1. trigonal Bi2Mg2Te5 (space group P-3m1): r2SCAN meta-GGA energy separation to the next band at the valence band maximum 0.84 eV
2. Na3Mg2SbS6 (space group C2/m): a calculation of effective masses (r²SCAN on HSE06's structure, without spin-orbit coupling) energy separation to the next band at the valence band maximum 0.38 eV
3. trigonal BaCu2SiS4 (space group P3121): a calculation of effective masses (r²SCAN on HSE06's structure, without spin-orbit coupling) energy separation to the next band at the valence band maximum 0.17 eV
4. orthorhombic MgZn2S3 (space group Cmc21): a calculation of effective masses (r²SCAN on HSE06's structure, without spin-orbit coupling) energy separation to the next band at the valence band maximum 0.01 eV
5. β-lithium beryllium silicate: a calculation of effective masses (r²SCAN on HSE06's structure, without spin-orbit coupling) energy separation to the next band at the valence band maximum 0.08 eV
6. hexagonal NaNd3GeS7 (space group P63): a calculation of effective masses (r²SCAN on HSE06's structure, without spin-orbit coupling) energy separation to the next band at the valence band maximum 0.03 eV
7. tetradymite (Bi2Te2S) (space group R-3m): r2SCAN meta-GGA energy separation to the next band at the valence band maximum 0.87 eV
8. rhombohedral Bi3AsTe6 (space group R3m): r2SCAN meta-GGA energy separation to the next band at the valence band maximum 0.47 eV
9. rock salt lead polonide: r2SCAN meta-GGA energy separation to the next band at the valence band maximum 0.72 eV
10. orthorhombic Ca2SnO4 (calcium orthostannate) (space group Pbam): a calculation of effective masses (r²SCAN on HSE06's structure, without spin-orbit coupling) energy separation to the next band at the valence band maximum 0.06 eV
11. hexagonal La3MgAlS7 (space group P63): a calculation of effective masses (r²SCAN on HSE06's structure, without spin-orbit coupling) energy separation to the next band at the valence band maximum 0.00 eV
12. La2S3 (space group Pnma): a calculation of effective masses (r²SCAN on HSE06's structure, without spin-orbit coupling) energy separation to the next band at the valence band maximum 0.02 eV
13. tetragonal Ag3CuS2 (space group I41/a): a calculation of effective masses (r²SCAN on HSE06's structure, without spin-orbit coupling) energy separation to the next band at the valence band maximum 0.15 eV
14. CuZn2GaSe4 (space group I-4): a calculation of effective masses (r²SCAN on HSE06's structure, without spin-orbit coupling) energy separation to the next band at the valence band maximum 0.00 eV
15. AgAl3As2Te2 (space group P-4m2): r²SCAN+rVV10 energy separation to the next band at the valence band maximum 1.43 eV, closest approach in energy of the top valence band to the next lower band around the VBM 0.00 eV, magnitude of the exchange splitting of the valence band edge 0.00 eV
16. β-tin monoselenide (space group Cmcm): r2SCAN meta-GGA energy separation to the next band at the valence band maximum 1.11 eV
17. monoclinic ordered Ga0.125Al0.875N (space group Cm): a calculation of effective masses (r²SCAN on HSE06's structure, without spin-orbit coupling) energy separation to the next band at the valence band maximum 0.17 eV
18. rhombohedral K3CuS2 (space group R-3c): a calculation of effective masses (r²SCAN on HSE06's structure, without spin-orbit coupling) energy separation to the next band at the valence band maximum 0.04 eV